At the r2SCAN-D4//ωB97X-D3(BJ) level, the gas-phase dissociative ionization e⁻ + CuCp(CNMe) → CuCp⁺ + CNMe + 2 e⁻ (CNMe: methyl isocyanide) (remark: not checked against measurements) shows a thermodynamic threshold energy at 0 K of 10.05 eV.
According to r2SCAN+rVV10, a ferroelectric Pca2_1 ZrO2(001) film sandwiched between N-terminated MoN(0001) electrodes under short-circuit conditions (single-domain slab with 8 cation planes, MoN in the NiAs structure strained to fit it, atomically abrupt interfaces, polarization measured from the cubic fluorite structure) (remark: not checked against measurements; the electrode is strained by up to 7.6%; an electrode reconstructed) has an electric field in the film perpendicular to the interfaces (positive in the polarisation direction) of 8.6 MV/cm.